LaMnNP (P4/nmm) (+3% biaxial strain in the (001) plane) was studied in LDA, where its DOS within ~0.2 eV of EF equals 0.532 states/eV per atom, its spin polarization around the Fermi energy equals 0.52 %, its maximum atom-resolved spin moment equals 0.223 μB, its energy relative to the unstrained structure equals 24.77 meV per atom and its avg. in-plane stress (+ = tension) equals 8.791 GPa.